First-principles data

1. β-Ga2O3, molybdenum at the gallium position (MoGa), charge +2, spin 1/2, on the Ga site with 6 O at a mean 2.00 Å, about Cs symmetry, nucleus: Ga with 4 O at 1.82 to 1.91 Å, 3.52 Å from the atom with the most spin, mean of 2 alike: r2SCAN on HSE06 geometries (remark: the isotropic part lacks core polarization; in a test radical the isotropic part was over 25% off the all-electron value) A_iso(⁶⁹Ga) 11.3 MHz, ⁶⁹Ga anisotropic hyperfine parameter b (A∥ = a + 2b) 0.81 MHz